{"formula": "A15 triniobium aluminide", "sg": "Pm-3n, no. 223", "xc": "revPBE", "mean density of states in a window of roughly ±0.2 eV centred on EF [states/eV per atom]": 1.578}
{"formula": "VN", "sg": "P63/mmc", "case": "on the lattice of FeN", "xc": "DFT-PBE", "mean density of states in a window of roughly ±0.2 eV centred on EF [states/eV per atom]": 0.603, "average band velocity magnitude at EF [10⁵ m/s]": 2.937}
{"formula": "hexagonal WReS4", "sg": "P-6m2, no. 187", "case": "external pressure of 4.5 GPa", "xc": "rev-vdW-DF2", "mean density of states in a window of roughly ±0.2 eV centred on EF [states/eV per atom]": 0.527, "largest on-site spin moment [μ_B]": 0.000}
{"formula": "Pd3Ag3Sn2", "sg": "Pmm2", "case": "+2% biaxial strain in the (001) plane", "xc": "DFT-PBE", "mean density of states in a window of roughly ±0.2 eV centred on EF [states/eV per atom]": 0.384, "average in-plane stress (tensile positive) [GPa]": 2.170}
{"formula": "hexagonal VWSe2Te2", "sg": "P-6m2, no. 187", "case": "keeping the TaWSe2Te2 lattice", "xc": "rev-vdW-DF2", "mean density of states in a window of roughly ±0.2 eV centred on EF [states/eV per atom]": 0.492, "spin polarisation in the vicinity of the Fermi level [%]": -38.99, "largest on-site spin moment [μ_B]": 0.877}
{"formula": "NiSnS3", "sg": "R3m", "xc": "vdW-DF-C09", "mean density of states in a window of roughly ±0.2 eV centred on EF [states/eV per atom]": 0.482}
{"formula": "SnReS4", "case": "2D sheet", "xc": "DFT-PBE", "remark": "doubtful", "mean density of states in a window of roughly ±0.2 eV centred on EF [states/eV per atom]": 0.170}
{"formula": "MnAl", "sg": "Pm-3m", "case": "on the lattice of MnFe", "xc": "DFT-PBEsol", "mean density of states in a window of roughly ±0.2 eV centred on EF [states/eV per atom]": 0.997, "average band velocity magnitude at EF [10⁵ m/s]": 3.148, "spin polarisation in the vicinity of the Fermi level [%]": -79.60, "largest on-site spin moment [μ_B]": 1.567, "expt.": "unstrained MnAl (τ, P4/mmm): ordered moment = 1.94 μB (for Mn)"}
{"formula": "NaS", "sg": "Pm-3m", "case": "at 6 GPa", "xc": "DFT (LDA)", "mean density of states in a window of roughly ±0.2 eV centred on EF [states/eV per atom]": 0.704, "average band velocity magnitude at EF [10⁵ m/s]": 6.116, "enthalpy difference with respect to the P63/mmc structure [meV/atom]": 242.4}
{"formula": "tetragonal YCoGa5", "sg": "P4/mmm, no. 123", "case": "+4.5% biaxial strain in (001), no Poisson relaxation", "xc": "DFT-PBE", "mean density of states in a window of roughly ±0.2 eV centred on EF [states/eV per atom]": 0.358, "total energy per atom referenced to zero strain [meV/atom]": 37.54, "average in-plane stress (tensile positive) [GPa]": 7.119}
{"formula": "tetragonal AuIn", "sg": "P4/mmm, no. 123", "case": "+3% [001] uniaxial strain", "xc": "DFT-PBEsol", "mean density of states in a window of roughly ±0.2 eV centred on EF [states/eV per atom]": 0.290, "total energy per atom referenced to zero strain [meV/atom]": 6.391, "σ_uniaxial (tensile > 0) [GPa]": 2.988}
{"formula": "trigonal BaCd2Sb2", "sg": "P-3m1, no. 164", "xc": "DFT-PBEsol", "remark": "doubtful", "mean density of states in a window of roughly ±0.2 eV centred on EF [states/eV per atom]": 0.035}
{"formula": "trigonal PdNiAu2Sn4", "sg": "P-3m1, no. 164", "xc": "DFT-PBEsol", "mean density of states in a window of roughly ±0.2 eV centred on EF [states/eV per atom]": 0.413}
{"formula": "orthorhombic NaCd", "sg": "Pmmn, no. 59", "xc": "PW91", "mean density of states in a window of roughly ±0.2 eV centred on EF [states/eV per atom]": 0.429}
{"formula": "hexagonal Cr2CN", "sg": "P-6m2, no. 187", "case": "-4.5% [0001] uniaxial strain", "xc": "DFT-PBE", "mean density of states in a window of roughly ±0.2 eV centred on EF [states/eV per atom]": 0.474, "total energy per atom referenced to zero strain [meV/atom]": 40.93, "σ_uniaxial (tensile > 0) [GPa]": -35.38}
{"formula": "orthorhombic Ti2CN", "sg": "Pmmn, no. 59", "case": "-0.8% [010] uniaxial strain", "xc": "SCAN", "mean density of states in a window of roughly ±0.2 eV centred on EF [states/eV per atom]": 0.268}
{"formula": "tetragonal GeSn2", "sg": "I-4m2, no. 119", "xc": "DFT-PBE", "remark": "doubtful", "mean density of states in a window of roughly ±0.2 eV centred on EF [states/eV per atom]": 0.093}
{"formula": "orthorhombic RuNiPd", "sg": "Fmm2, no. 42", "xc": "AM05", "mean density of states in a window of roughly ±0.2 eV centred on EF [states/eV per atom]": 1.746, "average band velocity magnitude at EF [10⁵ m/s]": 2.748, "largest on-site spin moment [μ_B]": 0.001}
{"formula": "Heusler Co2NiGe", "sg": "Fm-3m, no. 225", "xc": "DFT-PBEsol", "mean density of states in a window of roughly ±0.2 eV centred on EF [states/eV per atom]": 1.241, "average band velocity magnitude at EF [10⁵ m/s]": 2.328, "spin polarisation in the vicinity of the Fermi level [%]": -56.66, "largest on-site spin moment [μ_B]": 1.017}
{"formula": "rhombohedral CrTaNb2N4", "sg": "R-3m, no. 166", "xc": "DFT (LDA)", "mean density of states in a window of roughly ±0.2 eV centred on EF [states/eV per atom]": 0.481, "spin polarisation in the vicinity of the Fermi level [%]": 6.76, "largest on-site spin moment [μ_B]": 2.039}
{"formula": "hexagonal Ta2AlN3", "sg": "P-6, no. 174", "xc": "DFT-PBEsol", "remark": "doubtful", "mean density of states in a window of roughly ±0.2 eV centred on EF [states/eV per atom]": 0.086}
{"formula": "trigonal TaSi4C5", "sg": "P3m1, no. 156", "xc": "DFT (LDA)", "mean density of states in a window of roughly ±0.2 eV centred on EF [states/eV per atom]": 0.291}
{"formula": "tetragonal ordered Hf0.5Zr0.5C", "sg": "P4/mmm, no. 123", "xc": "DFT (LDA)", "mean density of states in a window of roughly ±0.2 eV centred on EF [states/eV per atom]": 0.133}
{"formula": "rhombohedral Li2NbOsS6", "sg": "R-3, no. 148", "xc": "DFT (r2SCAN)", "mean density of states in a window of roughly ±0.2 eV centred on EF [states/eV per atom]": 0.681}
{"formula": "monoclinic Ti3Co2Al2", "sg": "C2/m, no. 12", "case": "under biaxial strain of -0.75% in the (001) plane", "xc": "DFT-PBEsol", "mean density of states in a window of roughly ±0.2 eV centred on EF [states/eV per atom]": 0.875, "total energy per atom referenced to zero strain [meV/atom]": 0.893, "average in-plane stress (tensile positive) [GPa]": -1.581}
{"formula": "Pb2HgSn2Te5", "sg": "P4mm", "case": "at 1 GPa", "xc": "DFT (LDA)", "remark": "doubtful", "mean density of states in a window of roughly ±0.2 eV centred on EF [states/eV per atom]": 0.317}
{"formula": "monoclinic Ni3Al2Sb2", "sg": "Cm, no. 8", "case": "[001], [010] shear strain component = +2.4%", "xc": "DFT (r2SCAN)", "mean density of states in a window of roughly ±0.2 eV centred on EF [states/eV per atom]": 0.398}
{"formula": "rhombohedral TaNbCSi", "sg": "R3m, no. 160", "xc": "DFT-PBE", "mean density of states in a window of roughly ±0.2 eV centred on EF [states/eV per atom]": 0.672, "average band velocity magnitude at EF [10⁵ m/s]": 4.988}
{"formula": "TiFe", "sg": "Pm-3m", "case": "+3.6% biaxial strain in the (001) plane", "xc": "DFT (r2SCAN)", "remark": "doubtful", "mean density of states in a window of roughly ±0.2 eV centred on EF [states/eV per atom]": 0.204}
{"formula": "NbW3S8", "case": "2D sheet", "xc": "DFT (r2SCAN)", "mean density of states in a window of roughly ±0.2 eV centred on EF [states/eV per atom]": 0.280}
{"formula": "rhombohedral NbCu", "sg": "R-3m, no. 166", "xc": "LDA (VWN)", "mean density of states in a window of roughly ±0.2 eV centred on EF [states/eV per atom]": 0.855, "average band velocity magnitude at EF [10⁵ m/s]": 5.343}
{"formula": "orthorhombic Si4C3Ge", "sg": "Pmm2, no. 25", "case": "external pressure of 2 GPa", "xc": "DFT (LDA)", "mean density of states in a window of roughly ±0.2 eV centred on EF [states/eV per atom]": 0.119}